First-principles data

## H-terminated Ge(100)-(2×1) with one H per dimer atom, reaction Ge-H* + SiH2Cl2 → Ge-SiH2Cl* + HCl (ligand exchange on a hydrogen-ended surface), cell cross-section 1.28 nm² parallel to the surface
r²SCAN+rVV10 results
Si–Ge distance for the bond formed in the reaction, in the product: 2.37 Å